ZrTiPd2Si2 in P-4m2 | SevenNet-l3i5 (machine-learned potential) | formation energy per atom -0.7 eV per atom
Ba3SiO in Pm-3m | LDA | formation energy per atom -1.3 eV per atom